Computed values

## cubic Ru7Co (space group No. 229)
PET-OMat-S (machine-learned potential) results
c11: 38.30 GPa
c12: 324.3 GPa
c44: 137.6 GPa

## trigonal Tl4V2O7 (thallium pyrovanadate) (space group No. 164)
r²SCAN results
computed bandgap: 2.81 eV